HSE predicts that CaYAuGe (F-43m, cubic) (remark: doubtful: it includes the strain energy of another functional's geometry) has an E_f of -0.78 eV per atom.

r²SCAN predicts that YNi2Ga (R-3m, rhombohedral) has an E_f of -0.54 eV per atom.

GGA-PBEsol gives BaZn2Bi2 (I4/mmm, tetragonal) an E_f of -0.40 eV per atom.

GGA-PBEsol gives HfTi2Ir2PdZnIn2 (Amm2) an E_f of -0.58 eV per atom.

WC gives Cu2ZnPbS4 (Pmn21) an E_f of -0.42 eV per atom.

GGA-PBEsol gives VMo2 (C2/m) an E_f of -0.12 eV per atom.

r²SCAN predicts that FePt2 (P-62m, hexagonal) has an E_f of -0.28 eV per atom.

r²SCAN gives L21 HfPd2Al an E_f of -0.86 eV per atom.

LDA predicts that VSn3SSe7 (Pm, monoclinic) (remark: doubtful: it includes the strain energy of another functional's geometry) has an E_f of -0.42 eV per atom.

HSE gives Fe6Ga2Al (C2/m) (remark: doubtful: it includes the strain energy of another functional's geometry) an E_f of -0.12 eV per atom.

GGA-PBEsol predicts that Nb2Te3 (P2_1/m, monoclinic) has an E_f of -0.48 eV per atom.

RPA@r2SCAN gives Ti3Se (Pm-3n) an E_f of -0.36 eV per atom.